DFT results

We ran GGA-PBEsol on ordered Mg₀.₂₅Cd₀.₅Zn₀.₂₅Te₀.₅Se₀.₅ (space group P1) and found that its average distance between Se and its 4 nearest neighbours is 2.582 angstrom.
When ordered Cd₀.₂₅Zn₀.₇₅S₀.₇₅Te₀.₁₂₅Se₀.₁₂₅ (space group Pm) is calculated with GGA-PBEsol, the average distance between Se and its 4 nearest neighbours is 2.432 angstrom and the average distance between Te and its 4 nearest neighbours is 2.559 angstrom.